Simulation summary

With r2SCAN, we obtain for C on As's site next to interstitial H in cubic BAs (space group F-43m) (charge 0, C3v symmetry) a H-C bond distance at the defect in the 64-site cell with one k-point of 1.230 Å and a total spin moment m_spin of 0 Bohr magnetons.